Computed values

CuZr4As (space group P4/mcc), Li substitutional on Cu (Li_Cu), substitution level 1/4; r²SCAN; substitutional energy: 1.34 eV
Cu2GeSe3 (space group Cmc2_1), (010) surface plane, film 10.1 angstroms in thickness; PBEsol (remark: doubtful: the gap is so narrow that the bands may be crossed or inverted); calculated E_gap: 0.14 eV [experiment: bulk Cu2GeSe3 (Imm2): band gap 0.8 eV]
NiBaGe (space group Pnma), (100) surface plane, film 8.8 angstroms in thickness; PBEsol; surface energy γ: 0.76 J/m^2
Co3ZrSc2 (space group P-3m1), Ir substitutional on Co (Ir_Co) (next to 4 Sc and 4 Zr), substitution level 1/18; PBEsol+DMFT; largest persistent d-electron local moment in the paramagnet: 0.363 μ_B; largest instantaneous d-shell moment m_inst: 1.452 μ_B